Computed values

crystal  space group  system  theory  remark  result
interstitial H near the interfaces of Hf<sub>0.5</sub>Zr<sub>0.5</sub>O<sub>2</sub> on an interfacial SiO<sub>2</sub> layer on Si(001)  -  0.7 Å into the amorphous SiO2 from interface 2, the first interface of SiO2 with Hf0.5Zr0.5O2, bonded to 1 O at charge +1, bonded to 1 Hf + 1 Zr at charge -1  HSE06  one site in one model; one charge is only metastable; the H stays a proton, with its electrons on the stack's own atoms; its depth differs with its charge; this method missed its lab check; includes rebonding  mass-weighted structural difference between the equilibrium geometries in charge states 0 and -1 9.8 amu^½ Å
interstitial O near the a-La<sub>2</sub>O<sub>3</sub>/a-SiO<sub>2</sub> interface  -  4.8 Å from interface 2 on the a-SiO<sub>2</sub> side, q = 0: 1 O + 1 Si neighbours, q = -2: 2 Si neighbours  HSE06  one site in one model; a metastable level; this method missed its lab check; includes rebonding  mass-weighted structural difference between the equilibrium geometries in charge states 0 and -1 5.9 amu^½ Å
wurtzite AlN  P6<sub>3</sub>mc  P<sub>Al</sub>, total magnetization (μB): 1 for q = -3, 0 for q = -4  r2SCAN  one charge is never the lowest (negative U); an unsure charge correction; one charge would lose its carrier to a band  generalised configuration coordinate offset ΔQ between the -3 and -4 charge states 1.45 amu^½ Å; largest single-atom relaxation between charge states -3 and -4 0.20 Å
HfO<sub>2</sub>  Pca2<sub>1</sub>  N<sub>O</sub>, oxygen site having 3 hafnium neighbours, mean distance 2.10 Å, excess of spin-up over spin-down worth 1 μB at charge 0 and 0 μB at charge -1, charge -1 relaxed to a metastable form  DD-r2SCAN  -  generalised configuration coordinate offset ΔQ between the 0 and -1 charge states 3.02 amu^½ Å; largest single-atom relaxation between charge states 0 and -1 0.13 Å
wurtzite GaN  P6<sub>3</sub>mc  (Mg<sub>Ga</sub> + Li<sub>Ga</sub>) complex, μ<sub>tot</sub>(q = 0) = 1 μB, μ<sub>tot</sub>(q = -1) = 2 μB, q = -1 in a metastable atomic configuration  r2SCAN  the spin is unsure  generalised configuration coordinate offset ΔQ between the 0 and -1 charge states 3.41 amu^½ Å; largest single-atom relaxation between charge states 0 and -1 0.32 Å
diamond cubic Si  Fd-3m  Bi on Si's site next to interstitial Si, net spin 1 μB at charge 0 and 0 μB at charge -1  r2SCAN  it has rearranged away from the named sites  generalised configuration coordinate offset ΔQ between the 0 and -1 charge states 0.82 amu^½ Å; largest single-atom relaxation between charge states 0 and -1 0.05 Å
sapphire (Al<sub>2</sub>O<sub>3</sub>)  -  Ta<sub>Al</sub>, μ<sub>tot</sub>(q = -3) = 1 μB, μ<sub>tot</sub>(q = -4) = 0 μB, q = -3 in a metastable atomic configuration  DD-r2SCAN  one charge is never the lowest (negative U); an unsure charge correction  generalised configuration coordinate offset ΔQ between the -3 and -4 charge states 1.88 amu^½ Å; largest single-atom relaxation between charge states -3 and -4 0.19 Å
zincblende InP  -  Cu<sub>In</sub>, total magnetization (μB): 2 for q = 0, 1 for q = -1  r2SCAN  -  generalised configuration coordinate offset ΔQ between the 0 and -1 charge states 1.58 amu^½ Å; largest single-atom relaxation between charge states 0 and -1 0.06 Å
sinoite (Si<sub>2</sub>N<sub>2</sub>O)  -  Cu<sub>Si</sub>, total magnetization (μB): 4 for q = +1, 3 for q = 0  HSE06  -  generalised configuration coordinate offset ΔQ between the +1 and 0 charge states 1.31 amu^½ Å; largest single-atom relaxation between charge states +1 and 0 0.13 Å
HfZrO<sub>4</sub>  Pc  Ag<sub>Hf</sub>, total magnetization (μB): 0 for q = -1, 1 for q = -2  r2SCAN  -  generalised configuration coordinate offset ΔQ between the -1 and -2 charge states 1.79 amu^½ Å; largest single-atom relaxation between charge states -1 and -2 0.14 Å
zincite (ZnO)  -  (V<sub>Zn</sub> + F<sub>O</sub>) complex, total magnetization (μB): 1 for q = 0, 0 for q = -1  HISS  -  generalised configuration coordinate offset ΔQ between the 0 and -1 charge states 2.71 amu^½ Å; largest single-atom relaxation between charge states 0 and -1 0.18 Å
4H-SiC  -  (O<sub>i</sub> + Si<sub>C</sub>) complex, at the h site of C, total magnetic moment 1 μ_B for q = -1 and 0 μ_B for q = -2  DD-r2SCAN  one charge is never the lowest (negative U)  generalised configuration coordinate offset ΔQ between the -1 and -2 charge states 1.99 amu^½ Å; largest single-atom relaxation between charge states -1 and -2 0.25 Å
Al on Hf's site near the interface of amorphous HfO2 on amorphous Al2O3  -  2.2 Å into the amorphous HfO2 from interface 2, at a site bonded to 6 O  HSE06  one site in one model; a metastable level; involves a charge at which the stack's own anions bond to each other; not converged with the cell's size; this method missed its lab check; includes rebonding  mass-weighted structural difference between the equilibrium geometries in charge states +1 and 0 11.3 amu^½ Å
interstitial H near the a-Al<sub>2</sub>O<sub>3</sub>/a-Si<sub>3</sub>N<sub>4</sub> interface  -  2.4 Å from interface 2 in a-Si<sub>3</sub>N<sub>4</sub>, bonded to 1 N for q = +1 and to 1 Si for q = -1  HSE06  one site in one model; not converged with the cell's size; its depth differs with its charge; this method missed its lab check; includes rebonding  mass-weighted structural difference between the equilibrium geometries in charge states +1 and -1 9.4 amu^½ Å
β-Si<sub>3</sub>N<sub>4</sub>  -  (V<sub>N</sub> + P<sub>Si</sub>) complex, N site in a shell of 3 Si, mean radius 1.74 Å, charge states +2 and +1 with net moments of 0 μB and 1 μB respectively  HSE06  one charge is never the lowest (negative U)  generalised configuration coordinate offset ΔQ between the +2 and +1 charge states 5.89 amu^½ Å; largest single-atom relaxation between charge states +2 and +1 0.95 Å
low quartz (SiO<sub>2</sub>)  -  (P<sub>Si</sub> + Mg<sub>Si</sub>) complex, total magnetization (μB): 1 for q = -2, 0 for q = -3  HISS  one charge is never the lowest (negative U); the pair isn't bound at some charges; an unsure charge correction  generalised configuration coordinate offset ΔQ between the -2 and -3 charge states 6.56 amu^½ Å; largest single-atom relaxation between charge states -2 and -3 1.16 Å